Computed values

With LDA, we obtain for Hf7Si [#139] a mean atomic volume of 20 Å³ per atom.
Calculations on CrGeV6 [#200] (at 9 GPa) with r2SCAN yield a mean atomic volume of 13 Å³ per atom.
With BEEF-vdW, we obtain for Al2LiO6Ta [#148] a mean atomic volume of 10 Å³ per atom.
Calculations on Co4PdPt [#156] with PET-OMat-S (machine-learned potential) yield a mean atomic volume of 13 Å³ per atom.
With PBEsol, we obtain for C3N2VZr4 [#166] a mean atomic volume of 12 Å³ per atom.
Calculations on selenium monosulfide (SeS) [#1] (+3% biaxial strain in the (001) plane) with HSE06+D3 yield a mean atomic volume of 31 Å³ per atom.
With r2SCAN, we obtain for LaPdSi2 [#63] a mean atomic volume of 20 Å³ per atom.
Calculations on CdGaIrNi [#216] with PBEsol yield a mean atomic volume of 14 Å³ per atom.